* Hg4Ti2Te3S (space group P3m1, trigonal), no spin: r2SCAN cell volume per atom 26.5 A^3/atom